Simulation summary

We ran CCSD(T)//ωB97X-D3(BJ) on the gas-phase dissociative electron attachment e⁻ + SiCl3(NEt2) → SiCl3⁻ + NEt2 (remark: not checked against measurements) and found that its E_th (thermochemical, 0 K) is 1.35 eV. When Ca single atom on defective free-standing 1H-MoTe2 monolayer with one missing Mo atom is calculated with HSE06+rVV10 on r2SCAN+rVV10 geometries (remark: not checked against measurements; leaving the opening costs more), the permeation barrier across the sheet, referenced to the lowest-energy site is 2.53 eV.